DFT results

[DFT-r2SCAN] LiNbO3-type MgSnO₃: mean atomic volume = 11.1 Å³ per atom
[DFT (LDA)] trigonal ordered RbSe₀.₇₅S₀.₂₅ (space group P3m1, No. 156): minimum optical phonon frequency ω_min at the Γ point (imaginary modes negative) = 40.85 cm^-1